Calculated properties

## Ta3Mn8Ga [#156]
r2SCAN results
Fermi-level density of states g(EF) in the presence of SOC: 0.59 per eV per atom

## HfZrBiP [#187]
r2SCAN results
Fermi-level density of states g(EF) in the presence of SOC: 0.23 per eV per atom

## MgPtCuGa [#216]
r2SCAN results
Fermi-level density of states g(EF) in the presence of SOC: 0.29 per eV per atom

## MgZr5Ir6 [Immm]
r2SCAN results
Fermi-level density of states g(EF) in the presence of SOC: 0.62 per eV per atom
SOC-corrected cohesive energy: 6.51 eV/atom

## KTlSn [#12]
r2SCAN results
Fermi-level density of states g(EF) in the presence of SOC: 0.19 per eV per atom

## Ti2MnIr2AuAl2 [#115]
r2SCAN results
Fermi-level density of states g(EF) in the presence of SOC: 0.30 per eV per atom

## Na4Pu3HfTe8 [#166]
r2SCAN+rVV10 results
Fermi-level density of states g(EF) in the presence of SOC: 0.90 per eV per atom

## Hf3Co2Au3 [#189]
r2SCAN results
Fermi-level density of states g(EF) in the presence of SOC: 0.50 per eV per atom

## Ta4GaSi [I422]
r2SCAN results
Fermi-level density of states g(EF) in the presence of SOC: 0.54 per eV per atom

## Na2CoTe2F [#164]
r2SCAN results
Fermi-level density of states g(EF) in the presence of SOC: 0.19 per eV per atom

## Au5SnSb2 [P21/m]
r2SCAN results
Fermi-level density of states g(EF) in the presence of SOC: 0.34 per eV per atom

## Pa4OsRh3 [Pmm2]
r2SCAN results
Fermi-level density of states g(EF) in the presence of SOC: 1.16 per eV per atom

## Sc5Pt4Zn [#123]
r2SCAN results
Fermi-level density of states g(EF) in the presence of SOC: 0.44 per eV per atom
SOC-corrected cohesive energy: 5.33 eV/atom

## Y2AuSi [Amm2]
r2SCAN results
Fermi-level density of states g(EF) in the presence of SOC: 0.33 per eV per atom

## Sc4Ta2Ge3C3 [#15]
r2SCAN results
Fermi-level density of states g(EF) in the presence of SOC: 0.32 per eV per atom

## Ba7Ga4Sb9 [#59]
r2SCAN+rVV10 results
Fermi-level density of states g(EF) in the presence of SOC: 0.03 per eV per atom

## MgZr2Ir3 [#123]
r2SCAN results
Fermi-level density of states g(EF) in the presence of SOC: 0.52 per eV per atom
SOC-corrected cohesive energy: 6.12 eV/atom

## HfTa4W [#12]
r2SCAN results
Fermi-level density of states g(EF) in the presence of SOC: 1.20 per eV per atom
SOC-corrected cohesive energy: 7.24 eV/atom

## Sr2PtCuGa4 [#38]
r2SCAN results
Fermi-level density of states g(EF) in the presence of SOC: 0.41 per eV per atom

## HfCoCuIn [#216]
r2SCAN results
Fermi-level density of states g(EF) in the presence of SOC: 0.32 per eV per atom

## Ba2AuBi [#123]
r2SCAN+rVV10 results
Fermi-level density of states g(EF) in the presence of SOC: 0.35 per eV per atom

## SrSn [#62]
r2SCAN results
Fermi-level density of states g(EF) in the presence of SOC: 0.32 per eV per atom

## TiPd6Bi [#123]
r2SCAN results
Fermi-level density of states g(EF) in the presence of SOC: 0.48 per eV per atom

## Y4Bi3Sb [#13]
r2SCAN+rVV10 results
Fermi-level density of states g(EF) in the presence of SOC: 0.14 per eV per atom